(010) Pb₂HgS₂I₂ surface (C2/m), 11.1 Å thick | TM | ionization potential (IP) 5.80 eV
CuGeO₃ (C2/m), free-standing 2D crystal, 1L | EV93 (remark: not the ground state) | ionization potential (IP) 5.86 eV
ScSe2, (001) film, about 10 Å thick, with S for the outermost Se | TASK | ionization potential (IP) 5.87 eV
SrGeF (R-3m), (11-20) surface, 8.1 Å film | MS0 | ionization potential (IP) 3.21 eV
KCO2H (Cmcm), (100) surface, 11.7 Å film | HLE17 | ionization potential (IP) 8.68 eV
(010) ordered Sc₀.₆Ga₀.₂Al₀.₂N surface (Imm2), 6.6 Å thick | vdW-DF-cx | ionization potential (IP) 3.98 eV
(100) ordered Rb₀.₈K₀.₂F surface (I4/mmm), 7.9 Å thick | HSE06 | ionization potential (IP) 6.75 eV
In₂Ga₄Te₅Se, neutral Se-on-Te antisite (Se_{Te}) (site 5 of 5) in a sheet, supercell of 36 atoms | HSEsol (remark: doubtful) | ionization potential (IP) 5.61 eV
PdPbF6 (R-3m), (11-20) surface, 7.3 Å film | PBEsol | ionization potential (IP) 8.33 eV
(010) In₂GaP₂As surface (Cm), 8.2 Å thick | r2SCAN+D3(BJ)-ATM | ionization potential (IP) 5.34 eV
(010) ordered Ge₀.₅Si₀.₅O₂ surface (Cmmm), 15.3 Å thick | r2SCAN+D3(BJ)-ATM | ionization potential (IP) 8.01 eV
marrite (AgPbAsS₃), (001) face, 7.2 Å thick | vdW-DF-C09 | ionization potential (IP) 5.07 eV
SrO2 (Cmcm), (100) surface, 5.2 Å film | HSE06 | ionization potential (IP) 4.98 eV
Li4SrAs2 (R-3m), (11-20) surface, 6.6 Å film | HSE06 | ionization potential (IP) 4.18 eV
Bi₅SbSe₃Te₆, neutral vacancy on the Te sublattice (V_{Te}) (site 5 of 6) in a sheet, supercell of 30 atoms | PBEsol (remark: doubtful) | ionization potential (IP) 4.65 eV
(001) Tl₂RuCl₂Br₄ surface (C2/m), 17.5 Å thick | HSE06 (remark: doubtful: this k-mesh is coarse for a metal) | ionization potential (IP) 6.54 eV
Rb5H3Cl2 (C2/m), (100) surface, 18.7 Å film | HSE06 | ionization potential (IP) 3.38 eV
SnO2 (Pnma), (001) surface, 5.6 Å film | PBEsol | ionization potential (IP) 7.90 eV [experiment: SnO2 (P42/mnm): ionisation energy 8.6 eV]
La2LuScO6 (P3m1), (11-20) surface, 3.7 Å film | HSE06 | ionization potential (IP) 4.81 eV
(001) scheelite-type ScVO₄ surface (I4₁/a), 7.9 Å thick | PBEsol | ionization potential (IP) 7.78 eV
SrHgO₂, (112̄0)-oriented film, thickness of about 12 Å, with substitution of the outermost Hg by Cd | HSE06 | ionization potential (IP) 5.31 eV
Te2O3F2 (P-1), sheet, 1 layer | TASK | ionization potential (IP) 7.50 eV
(101) Rb₂TeCl₂Br₄ surface (I4/m), 12.2 Å thick | rev-vdW-DF2 | ionization potential (IP) 6.33 eV
(100) NaLiZnO₂ surface (C2/m), 10.5 Å thick | SCAN+rVV10 | ionization potential (IP) 4.19 eV
(100) Cd₄FeOSe₄ surface (I4̄), 4.5 Å thick | r²SCAN | ionization potential (IP) 5.23 eV
(100) ordered InSe₀.₅S₀.₅ surface (Pmn2₁), 10.1 Å thick | PBEsol | ionization potential (IP) 5.50 eV
(100) SrGeOSe₂ surface (P2₁2₁2₁), 4.6 Å thick | HSE06 | ionization potential (IP) 6.17 eV
NiSe2, sheet | HSE06 | ionization potential (IP) 5.12 eV
(100) CaTi₂WO₈ surface (C2/m), 3.5 Å thick | HSE06 | ionization potential (IP) 5.78 eV
(001) VTaO₄ surface (P2₁/c), 7.5 Å thick | r2SCAN+D3(BJ) | ionization potential (IP) 4.71 eV
(100) SrCoNiP₂ surface (I4̄m2), 3.8 Å thick | HSE06 (remark: doubtful) | ionization potential (IP) 5.03 eV
imiterite (Ag₂HgS₂), (010) face, 11.8 Å thick | HSE06 | ionization potential (IP) 5.99 eV